Calculated properties

Q: What does r²SCAN give for Ti substituting for Zr (site 3 of 3) in HfZr3C2N2 in Pmm2 (1 in 12)?
A: The substitution energy E_sub is 0.4 eV.

Task: estimate the r2SCAN+rVV10+SOC result for Hf₂Au₂In in P4₂/mnm (remark: doubtful: it includes the strain energy of another functional's geometry).
Answer: formation energy from the elements -0.6 eV atom⁻¹

Task: estimate the r2SCAN+SOC result for a neutral Pt vacancy (VPt) (site 3 of 4) in NbPt₉Zn₂ in P4/mmm (24 atoms per supercell).
Answer: near-Fermi-level density of states (DOS, window half-width ≈ 0.4 eV) 0.634 states/eV per atom

Task: estimate the GGA-PBEsol result for neutral antisite Ti on the Zr sublattice (TiZr) (site 1 of 2) in Zr₄Ti₃N₇ in P-1 (vs. pure elements, 28 atoms/cell).
Answer: E_form 0.2 eV